Q: What does r2SCAN give for monoclinic MoNb₃W₄ in Cm ((001) biaxial strain, ε = +0.75%)?
A: The calculated bandgap energy is 0.00 eV.

Task: estimate the HISS result for rhombohedral In₄Pt₃ in R3̄m (at the lattice parameters of Rh₃In₄).
Answer: calculated bandgap energy 0.00 eV

Task: estimate the LDA result for hexagonal ordered Mg₀.₅Zn₀.₅O in P6̄m2 (under 8 GPa).
Answer: calculated bandgap energy 1.35 eV
In experiments on Mg0.5Zn0.5O (alloy), the band gap is 4.5 eV (film).

Q: What does MS1 give for trigonal ordered In₀.₅Al₂.₅N₂P in P3m1?
A: The calculated bandgap energy is 0.00 eV.

Q: What does HSE12s give for tetragonal Ag₃PdTi₄ in P4/mmm?
A: The calculated bandgap energy is 0.00 eV.

Task: estimate the TPSSh result for trigonal Al₅GaSbAs₅ in P3m1 ((0001) biaxial strain, ε = -1.5%).
Answer: calculated bandgap energy 0.96 eV

Q: What does optB86b-vdW give for orthorhombic ordered Rb₀.₅K₀.₅BrF in Cmcm ((100) biaxial strain, ε = -1.5%)?
A: The calculated bandgap energy is 2.17 eV.

Q: What does PBEsol give for rhombohedral TlAsF₆ in R3̄ (remark: doubtful: two programs disagree under PBEsol)?
A: The calculated bandgap energy is 4.75 eV.

Q: What does HSE06 give for tetragonal BiCa₄Te₂I in I4/mmm?
A: The calculated bandgap energy is 1.76 eV.

Task: estimate the WC result for tetragonal Ni₂HfCa in P4/mmm.
Answer: calculated bandgap energy 0.00 eV

Q: What does PBEsol+DMFT give for orthorhombic PdPtRhY in Pmmm?
A: The calculated bandgap energy is 0.00 eV.

Task: estimate the HISS+SOC result for rhombohedral BiSrRaAsO₆ in R3.
Answer: calculated bandgap energy 2.85 eV

Q: What does HSE06 give for rhombohedral ordered GeS₀.₂Te₀.₈ in R3̄m?
A: The calculated bandgap energy is 0.45 eV.

Task: estimate the HSE06 result for VGaRu2 in P4/mmm.
Answer: calculated bandgap energy 0.00 eV

Q: What does evGW0@r²SCAN give for tetragonal HfCs₂Cl₄Br₂ in I4/mmm?
A: The calculated bandgap energy is 6.83 eV.

Task: estimate the evGW0@PBEsol result for γ-Ge3N4 in Fd-3m (+2% uniaxial strain along [001], other dimensions held).
Answer: calculated bandgap energy 3.09 eV